First-principles data

- tetragonal intermetallic YGa2 (P4_2/mmc): DFT-r2SCAN energy given off on taking up solid Al 0.00 eV per Al atom, mass that the first step takes up as Al 0.0 %
- Pd3In7 (Im-3m): DFT-r2SCAN energy given off on taking up solid Al 0.33 eV per Al atom, mass that the first step takes up as Al 7.2 %
- tetragonal DyB2C (P4_2/mbc): DFT-r2SCAN energy given off on taking up solid Al 0.36 eV per Al atom, mass that the first step takes up as Al 18.3 %
- tetragonal intermetallic YCuGa3 (I4mm): DFT-r2SCAN energy given off on taking up solid Al 0.14 eV per Al atom, mass that the first step takes up as Al 14.9 %
- orthorhombic hafnium niobium sulfide (HfNbS) (Pnma): DFT-r2SCAN (remark: the crystal is unstable) energy given off on taking up solid Al 2.36 eV per Al atom
- trigonal titanium tin oxide (Ti7SnO) (P3m1): DFT-r2SCAN (remark: the crystal is unstable) energy given off on taking up solid Al 2.30 eV per Al atom
- Ni3Sn-type ZrNi3: DFT-r2SCAN energy given off on taking up solid Al 1.11 eV per Al atom, mass that the first step takes up as Al 15.1 %
- Sc2NbWC3H (R3m), species: Al, start: crystal: DFT-r2SCAN (remark: the crystal is unstable) energy given off on taking up solid Al 0.46 eV per Al atom
- CsCl-type NiBe: DFT-r2SCAN energy given off on taking up solid Al 0.56 eV per Al atom, mass that the first step takes up as Al 31.9 %
- orthorhombic intermetallic YCu4Ga (Cmmm): DFT-r2SCAN energy given off on taking up solid Al 0.71 eV per Al atom, mass that the first step takes up as Al 8.7 %
- La3S4Br (Pnma): r2SCAN+rVV10 energy given off on taking up solid Al 0.00 eV per Al atom, mass that the first step takes up as Al 0.0 %
- orthorhombic tantalum nickel boride (TaNiB) (Pnma): DFT-r2SCAN energy given off on taking up solid Al 1.11 eV per Al atom, mass that the first step takes up as Al 10.8 %
- Ta2NiRu (Fm-3m): DFT-r2SCAN (remark: the crystal is unstable) energy given off on taking up solid Al 4.72 eV per Al atom
- HfSi (Cmcm): DFT-r2SCAN energy given off on taking up solid Al 0.02 eV per Al atom, mass that the first step takes up as Al 39.2 %
- tetragonal intermetallic ZrAl3 (P4/mmm): DFT-r2SCAN energy given off on taking up solid Al 0.00 eV per Al atom, mass that the first step takes up as Al 0.0 %
- orthorhombic hafnium nickel silicide (HfNiSi) (Pnma): DFT-r2SCAN energy given off on taking up solid Al 0.42 eV per Al atom, mass that the first step takes up as Al 5.1 %
- NiZnAl2 (Pnma): DFT-r2SCAN (remark: the crystal is unstable) energy given off on taking up solid Al 0.35 eV per Al atom
- tetragonal intermetallic ZrIn2 (I4_1/amd): DFT-r2SCAN energy given off on taking up solid Al 0.45 eV per Al atom, mass that the first step takes up as Al 3.4 %